DFT results

Formula	System	Theory	Remark	Transition-state destabilisation relative to the clean surface, both energies referenced to the gas (positive = less stable) [eV]
dissociation of adsorbed CH3CH2I into adsorbed CH2CH2I and H on Mo(110) with 1.7 preadsorbed ethylbenzene molecules per nm²	1.75 nm² cell, PhEt: ethylbenzene	r2SCAN+rVV10//rev-vdW-DF2	the same calculation in rev-vdW-DF2 missed its lab check on clean surfaces' barriers; the layer rearranges into a higher form than its reference, and a lower one may exist; the search may have missed a lower arrangement of the layer; the clean surface's value is doubtful; the saddle is mainly another motion than the bond's breaking; a reactant or product has no intact minimum; the clean surface's cell may differ in width; further bonds break past the saddle	0.37
reaction Ru(dmbd)(CO)3* → Ru(CH3C(CH2)C(CH2)CH2)(CO)3* + H* on Ru(10-15) precovered with 5.9 O per nm²	1.69 nm² cell, dmbd: 2,3-dimethylbutadiene	RPBE//rev-vdW-DF2	the barrier may be too high, as the path starts above the reactants' lowest state; the layer rearranges into a higher form than its reference, and a lower one may exist; the search may have missed a lower arrangement of the layer; the clean surface was searched harder than the layer; it binds differently on the clean surface	2.49
surface reaction RhF6_ads → RhF5_ads + F_ads on Rh(111) with 7.9 × 10¹⁴ cm⁻² of preadsorbed CO	1.01 nm² cell	RPBE//rev-vdW-DF2	it binds differently on the clean surface	1.59
elementary step CH3OH* → CH2OH* + H* on Ir(111) precovered with 1.9 cyclopentadienyl groups per nm²	1.61 nm² cell	r2SCAN+rVV10//rev-vdW-DF2	the same calculation in rev-vdW-DF2 missed its lab check on clean surfaces' barriers; the layer has a lower arrangement that the search missed; it binds differently on the clean surface; the clean surface's cell may differ in width	0.18